formula & space group & functional & volume [Å3/atom] \\
\hline
Mo$_{3}$Cl$_{7}$ & C2/m, #12 & r2SCAN+U+rVV10 & 26.5 \\
PdAl$_{2}$S$_{4}$ & P4$_{2}$/mnm, #136 & r2SCAN+rVV10 & 21.5 \\